DFT-r2SCAN predicts that a Bi-on-In substitution (6-fold site) in Pt₂In₃ in P3̄m1, No. 164 (substituted fraction x = 1/18) has a ΔE_sub of 1.6 eV.